{"compound": "MgTi2Ga2", "space_group": "P4/mbm", "method": "r2SCAN", "elastic constant C11 [GPa]": 189, "elastic constant C12 [GPa]": 46.0, "elastic constant C13 [GPa]": 81.2, "elastic constant C33 [GPa]": 149, "elastic constant C44 [GPa]": 108, "elastic constant C66 [GPa]": 93.3}
{"compound": "CrIrNiV", "space_group": "Pmmm, #47", "method": "r2SCAN", "elastic constant C44 [GPa]": 167, "elastic constant C55 [GPa]": 140, "elastic constant C66 [GPa]": 158}
{"compound": "Sr3Ga2", "space_group": "C2/c", "method": "r2SCAN", "elastic constant C46 [GPa]": 3.5}
{"compound": "AsCuFeO6", "space_group": "C2/c, #15", "method": "r2SCAN+U", "elastic constant C46 [GPa]": -2.5}